Computed values

Lu2CS (space group R-3m), on the lattice of Y2CS by hybrid DFT (HSE06) => calculated smallest valence-to-conduction band gap at the same k-point 1.163 eV
AuSn (space group P4/mmm) by DFT (LDA) => N(E) within ~0.2 eV of EF 0.431 states/eV per atom, average Fermi velocity 11.85 10⁵ m/s
Ag2AsOF5 (space group Imm2), +2% equibiaxial strain in (001) by LAK => calculated smallest valence-to-conduction band gap at the same k-point 1.841 eV
ordered CuGa0.5Al0.5S2 (space group I-4), -3% uniaxial strain parallel to [110] by hybrid DFT (HSE06) => calculated band gap 2.70 eV
InGaAl5As7 (space group R3m), using the InGaAl5P7 cell parameters by DD-r2SCANH => calculated smallest valence-to-conduction band gap at the same k-point 2.168 eV
Mg3Y3PtCu2 (space group P-62m), pressurized to 2 GPa by DFT-PBEsol => cell volume per atom 20.3 Å^3/atom
ordered PbZnS1.5Te0.5 (space group Amm2), using the Pb2Cd2S3Te cell parameters by AM05 => orientationally averaged effective hole mass (harmonic average) 0.748 m₀
CaPb2Hf3O9 (space group Cmmm) by DFT-PBEsol (remark: doubtful) => orientationally averaged effective hole mass (harmonic average) 1.646 m₀
Re3Co (space group P63/mmc) by PET-OMat-S (machine-learned potential) => formation energy -0.07 eV per atom
Ba2ZnO3 (space group P-3m1) by DFT (r2SCAN) => orientationally averaged effective hole mass (harmonic average) 0.949 m₀
ZrPtSi3 (space group P2/m) by DFT-PBEsol => compression modulus 156 GPa
NaLi2Y3S6 (space group C2/m) by DFT (LDA) (remark: doubtful: it includes the strain energy of another functional's geometry) => formation energy -1.98 eV per atom